Calculated properties

r2SCAN+rVV10 gives a gain peak (mostly the antisymmetric Ge-H stretch of GeH3 bonded to Ge) in the infrared difference spectrum (after less before, reacting groups only, field normal to the surface, 20 cm-1 line width) of the step Ge2H6(g) → GeH3* + GeH3* (at neighbouring atoms of two dimers in one row (bare Ge and bare Ge)) on Si(001)-2×1 with adsorbed H on all spectator sites (2.4 nm² surface cell) (remark: not checked against measurements; this method's intensities are noisy on Si and Ge, and weak ones by twofold or more; the product may have lower forms) an increase in infrared intensity per cell (equivalent single line of the same height) of 28 km/mol. r2SCAN+rVV10 predicts that a gain peak (mostly the O-H stretch of OH bonded to two Hf) in the infrared difference spectrum (after less before, reacting groups only, field normal to the surface, 20 cm-1 line width) of the step OH* + EtSH → SEt* + H2O on HfO<sub>2</sub>(-111) (monoclinic, hydroxylated, terminal OH 2.3/nm², bridging OH 2.3/nm²) (1.3 nm² surface cell) (remark: not checked against measurements; the product may have lower forms) has an increase in infrared intensity per cell (equivalent single line of the same height) of 11 km/mol. r2SCAN+rVV10 gives a gain peak (mostly the O-H stretch of hydrogen-bonded OH bonded to Si; the higher in wavenumber of 2 such) in the infrared difference spectrum (after less before, reacting groups only, field normal to the surface, 20 cm-1 line width) of the step Hf-O-H* + SiCl4 → Hf-O-SiCl3* + HCl (earlier: HfCl4 binds at O-H and loses Cl as HCl, then H2O replaces the grafted group's Cl with OH, releasing HCl (three times)) on hydroxylated α-cristobalite SiO<sub>2</sub>(101) (single silanols, 4.9 OH/nm²) (1.6 nm² surface cell) (remark: not checked against measurements; the product may have lower forms) an increase in infrared intensity per cell (equivalent single line of the same height) of 230 km/mol. r2SCAN+rVV10 predicts that a gain peak (mostly the N-C stretch of CH3 bonded to N; the higher in wavenumber of 2 such) in the infrared difference spectrum (after less before, reacting groups only, field normal to the surface, 20 cm-1 line width) of the step O-H* + Hf(NEtMe)4 → O-Hf(NEtMe)3* + HNEtMe on (2×1)-reconstructed Ge(100) surface with each dimer capped by one OH and one H and all OH on the same side of the row (1.3 nm² surface cell) (remark: not checked against measurements; this method's intensities are noisy on Si and Ge, and weak ones by twofold or more; the product may have lower forms) has an increase in infrared intensity per cell (equivalent single line of the same height) of 23 km/mol. r2SCAN+rVV10 predicts that a gain peak (mostly the N-C stretch of CH2 bonded to C and N) in the infrared difference spectrum (after less before, reacting groups only, field normal to the surface, 20 cm-1 line width) of the step N-H* + Hf(NEtMe)4 → N-Hf(NEtMe)3* + HNEtMe on NH<sub>2</sub>/H-terminated AlN(10-10) (one NH<sub>2</sub> on each surface Al, one H on each surface N) (0.9 nm² surface cell) (remark: not checked against measurements; noisy force constants; the product may have lower forms) has an increase in infrared intensity per cell (equivalent single line of the same height) of 17 km/mol.